BaMgMnF7 in P21/c, (010) surface, ending in 2 F over BaF by r²SCAN+U → local magnetic moment of the topmost Mn atoms 3.21 μB
Ti5RhSb2 (101) in I4/mcm, tetragonal, Ti-terminated, with Sb beneath by r2SCAN meta-GGA → local magnetic moment of the topmost Ti atoms 0.48 μB
Sr2CoN2 in I4/mmm, (001) surface, ending in Sr over N by r2SCAN meta-GGA → local magnetic moment of the topmost Co atoms 2.06 μB
AgC2S2O6F6 (silver(II) trifluoromethanesulfonate) in P-1, triclinic, (010) face, O-terminated, with F beneath by r²SCAN+rVV10 → local magnetic moment of the topmost Ag atoms 0.46 μB